{"compound": "amorphous In-Ga-Zn oxide (In:Ga:Zn = 1:1:4)", "system": "H atom (neighbours Zn at 1.63 Å (which has 3 O), Ga at 1.83 Å (4 O); nearest O at 2.42 and 2.43 Å) at an O vacancy holding one H (charge 0; as H on metal; the missing O was bonded to 2 Ga and 2 Zn; nearest metals Zn at 1.4 Å, Ga at 1.9 Å, Ga at 2.3 Å, Zn at 2.6 Å and Zn at 3.0 Å)", "method": "r2SCAN", "remark": "a learned potential made the glass; this form is never the stable one in HSE06", "integrated s spin density within the atom's PAW sphere [electrons]": 0.031}
{"compound": "amorphous oxide with a metal composition of In:Ga:Zn = 1:2:1", "system": "O atom (bonded to 2 In, 1 Ga and 1 Zn; 3.42 Å from the defect) at interstitial H (charge +1; as a hydroxyl; nearest metals Zn at 2.4 Å, Zn at 2.5 Å, Zn at 2.7 Å, Ga at 3.1 Å and Ga at 3.1 Å)", "method": "r2SCAN", "remark": "such values missed their lab check; a learned potential made the glass; the sign means little, as η is near 1", "nuclear quadrupole coupling constant C_Q of ¹⁷O [MHz]": -2.87, "η_Q": 0.96}
{"compound": "the reaction CHCHCHCHCHO* + O* → CHCHCCHCHO* + OH* on Cu(111)", "method": "optB88-vdW//rev-vdW-DF2", "remark": "the same calculation in rev-vdW-DF2 missed its lab check", "activation barrier with respect to the separately adsorbed reactants [eV]": 0.82}
{"compound": "(101) surface of α-cristobalite SiO₂ with 4.9 fluorine atoms per square nanometer", "system": "etch step (*O)3SiF + CF2(g) → (*O)2SiF-CF2-*O (CF2 inserting into the Si-O back bond), simulation cell of 1.63 nm²", "method": "rev-vdW-DF2//r²SCAN+rVV10", "remark": "r2SCAN+rVV10 missed its lab check on barriers", "energy barrier from the adsorbed reactants to the transition state [eV]": 0.48, "E_TS (relative to separated reactants) [eV]": 0.29, "reverse barrier height [eV]": 0.94, "overall activation energy (maximum energy increase from any state to any subsequent state) [eV]": 0.48}
{"compound": "dissociative electron ionisation of an isolated Se(CF₃)Cl molecule giving neutral Se(CF₃), Cl⁺ and 2 outgoing electrons", "method": "B2GP-PLYP-D3(BJ)//ωB97X-D3(BJ)", "remark": "not checked against measurements", "minimum energy thermochemically required for the reaction at 0 K [eV]": 15.39}
{"compound": "clean Ru(0001) surface", "system": "band of the C-C stretch of CH bonded to two C and Ru (mixed with the bend of CH bonded to two C and Ru; the 3rd highest in wavenumber of 4 such; one mode per cell) at the reacting site after the step aniline → NHPh* + H* (aniline dissociates at a bond to H), in-plane cell area of 1.0 nm²", "method": "rev-vdW-DF2", "remark": "not checked against measurements; the product may have lower forms", "IR intensity per cell with the field normal to the surface [km/mol]": 0.0}
{"compound": "cubic Pt", "space_group": "Fm3̄m", "system": "substrate-free layer, 0.69 nm thick, parallel to the (110) plane, 5 monolayers, 300 K, transport along [11̄0]", "method": "PBEsol + non-self-consistent spin-orbit coupling", "remark": "not checked against measurements", "ballistic conductance per unit width at E − E_F = -0.2 eV [G₀/nm]": 12.8, "ballistic conductance per unit width at E − E_F = -0.1 eV [G₀/nm]": 13.2, "ballistic conductance per unit width at E − E_F = +0.1 eV [G₀/nm]": 12.7, "ballistic conductance per unit width at E − E_F = +0.2 eV [G₀/nm]": 11.1}
{"compound": "bcc W(110)/W(110) interface with 7 × 10¹⁴ Si atoms/cm² between the two sides", "system": "bottom layer named first, in-plane close-packed directions parallel", "method": "r²SCAN + Landauer transport", "remark": "this method missed its lab check on sharp joins of pure metals; an idealized interface; a lower structure may exist", "area-specific resistance [fΩ m²]": 1.55, "1 − T̄ (T̄ = mean electron transmission probability) [%]": 55.4, "areal Landauer conductance [×10¹⁵ S/m²]": 0.3571}
{"compound": "Be-doped tetragonal (P42/nmc) HfO₂ with Be on 9.38% of cation sites and compensating vacancies on 4.69% of O sites", "system": "cell and ions relaxed to zero stress, single Hf₂₉Be₃O₆₁ SQS cell", "method": "r²SCAN+rVV10", "remark": "this method missed its lab check; the polar phase is strongly distorted; a more distorted form of the stress-free polar phase is lower; the tetragonal cell is distorted, and is tetragonal only on average", "energy relative to the polar orthorhombic Pca2_1 phase [meV per formula unit]": -79.5}
{"compound": "H-passivated Si(100)-2×1 with each dimer atom bonded to one H", "system": "reaction Si(nPr)(OMe)3 → Si(nPr)(OMe)2* + OMe* (opening one of the surface's Si-Si bonds; Si(nPr)(OMe)3 = trimethoxy(propyl)silane), 10 Pa gas pressure, 1.18 nm² cell", "method": "transition-state theory on r²SCAN+rVV10", "remark": "this method missed its lab check on sticking probabilities; the product can fall back, so it assumes a further step that takes 1 s; with estimated vibrations", "log10 of the net rate per site in s⁻¹ at 150 °C, ignoring competing reactions": -20.0, "log10 of the net rate per site in s⁻¹ at 250 °C, ignoring competing reactions": -18.8, "log10 of the net rate per site in s⁻¹ at 350 °C, ignoring competing reactions": -18.6, "log10 of the net rate per site in s⁻¹ at 450 °C, ignoring competing reactions": -18.4}
{"compound": "the gas-phase reaction Si(CH3)3(OCH3) + SiH3NHSiH3 → Si(CH3)3(N(SiH3)2) + CH3OH", "system": "second reactant: a molecular model of an imide bridge; surface modeled: silicon nitride", "method": "PW6B95-D3(BJ)//ωB97X-D3(BJ)", "remark": "not checked against measurements", "enthalpy change of the reaction at 298 K [kJ mol⁻¹]": 29.2}
{"compound": "gas-phase dissociative electron attachment e⁻ + SiF3(StBu) → SiF3 + StBu⁻", "method": "ωB97M-V//ωB97X-D3(BJ)", "remark": "not checked against measurements", "minimum energy thermochemically required for the reaction at 0 K [eV]": 2.10}
{"compound": "amorphous oxide of In and Zn in the atomic ratio 1:2", "system": "hydroxyl's O at interstitial H (charge +1)", "method": "HSE06 ΔSCF on r²SCAN geometries", "remark": "a learned potential made the glass; some sites aren't minima in HSE06; some sites include a lasting rearrangement of the glass", "O 1s ΔBE spread (1σ over 8 sites) [eV]": 0.42}
{"compound": "gaseous fluorodimethylaluminium (AlMe2F)", "system": "C atom (bonded to 3 H and Al; one of 2 alike), free molecule", "method": "PBEsol ΔSCF on r²SCAN+rVV10 geometries", "remark": "its lab check passed, but lacked some of these elements", "C 1s binding energy (referenced to the vacuum level, calibrated to one measured line) [eV]": 290.03, "C 1s binding energy shift relative to C bonded to 4 H in gas-phase CH₄ [eV]": -0.81}
{"compound": "cubic hafnium nitride HfN", "space_group": "Fm3̄m", "system": "Si randomly substituted for Hf, 6% of Hf sites, equivalent to 2.9 per 100 total lattice sites, no thermal vibrations, isotropic average", "method": "r²SCAN + Kubo-Greenwood on PBEsol geometries", "remark": "not checked against measurements", "residual (zero-temperature) resistivity [micro-ohm cm]": 29.7, "ratio of residual resistivity ρ_0 to defect content [μΩ cm per % of sites]": 10}
{"compound": "SrZrO₃ crystallized in a perovskite lattice", "system": "monodomain (001) epilayer at 0 K, 0% equibiaxial strain, Pnma, pseudocubic a ≤ b, fixed-strain boundary conditions", "method": "LDA", "remark": "not checked against measurements", "effective out-of-plane k value over ±1 MV/cm": 31.6, "out-of-plane polarization change ΔP_⊥ under an applied field of 1 MV/cm [μC/cm²]": 2.71, "stored energy density at an out-of-plane field of 1 MV/cm [J/cm³]": 1.32}
{"compound": "a free-standing (110) film of 3 cation layers cut from polar orthorhombic (Pmn21) HfO2", "system": "indexed on a 3.4 × 5.1 × 3.8 Å cell, bare", "method": "one-shot HSE06 on r²SCAN+rVV10 orbitals and geometries", "remark": "this method missed its lab check; the k-mesh can miss a band edge", "IP (bulk VBM, average of both sides) [eV]": 7.90}
{"compound": "Si-terminated ZrSi₂(021) surface with an adsorbed NH₃ layer (lattice constants c < a < b)", "system": "in-plane cell area 0.92 nm²", "method": "harmonic free energies on rev-vdW-DF2", "remark": "not checked against measurements; rough, and ignores reactions", "equilibrium surface coverage at 200 °C under 10 Pa of NH₃ [per nm²]": 0.0, "equilibrium surface coverage at 300 °C under 10 Pa of NH₃ [per nm²]": 0.0, "equilibrium surface coverage at 400 °C under 10 Pa of NH₃ [per nm²]": 0.0}
{"compound": "zinc blende InAs", "space_group": "F4̄3m", "system": "zirconium substituting for indium (Zr_In)", "method": "r²SCAN+rVV10", "nearest-neighbour distance d_NN of Zr (neighbour: As), charge +1 [angstrom]": 2.62, "Zr dopant offset from the lattice site at q = +1 [angstrom]": 0.11}
{"compound": "amorphous-phase Ga₂O₃", "system": "O atom (neighbours Ga at 1.94 Å (which has 5 O), Ga at 2.01 Å (5 O), Ga at 2.04 Å (6 O), Ga at 2.04 Å (5 O)), non-defective cell, melt-quench realization 4, spectrum broadened by 1 eV, photon energies calibrated using the experimental ZnO peak", "method": "LAK with a full core hole on r²SCAN geometries", "remark": "not checked against measurements; a learned potential made the glass", "O K-edge absorption cross section at the 1st of 2 peaks [Mb]": 1.16, "cross section at the 2nd of 2 maxima in the O K-edge NEXAFS [Mb]": 1.21}
{"compound": "gaseous TiF2", "system": "name: titanium difluoride", "method": "B2GP-PLYP-D3(BJ)//ωB97X-D3(BJ)", "remark": "not checked against measurements", "adiabatic ionisation energy [eV]": 7.89, "EA_ad [eV]": 0.99, "anion VDE [eV]": 1.03}
{"compound": "H interstitial close to the Si(111)/SiO₂ interface", "system": "d = 2.5 Å into Si from interface 2, 2-fold Si coordination for q = +1, 1-fold for q = -1", "method": "HSE06", "remark": "one site in one model; this method missed its lab check", "effective electron correlation energy, U_eff, of the defect in charge state 0 [eV]": -0.32}
{"compound": "sinoite (Si₂N₂O)", "system": "aluminum substituting for silicon (Al_Si), charge -1, C1 symmetry, atom: the defect's Al, with 1 O and 3 N as neighbours", "method": "PBEsol at r²SCAN's lattice", "largest wavenumber from the one-atom partial Hessian (rest of the lattice frozen) [cm^-1]": 558}
{"compound": "alpha-Al₂O₃", "space_group": "R3̄c", "system": "phosphorus substituting for oxygen (P_O), neutral spin-1/2 defects at 1×10²⁰ cm⁻³, direction-averaged", "method": "r²SCAN + T-matrix and Boltzmann transport", "remark": "this method missed its lab check; leaves out scattering by the defect's spin or reorientation", "κ_L (300 K, defect mass perturbation only) [W/mK]": 38.4, "phonon thermal conductivity at 300 K with defect-induced force-constant changes but no mass difference [W/mK]": 29.9}